1. SiO2 (space group C222_1), (001) in-plane biaxial strain of -1%: BKS (force field) energy relative to the unstrained cell 0.531 meV/atom, mean in-plane stress, positive in tension -0.574 GPa
2. Ta2S5 (space group Cmmm), external pressure of 1.5 GPa: PBEsol density of states within about 0.2 eV of the Fermi level 0.531 states/eV per atom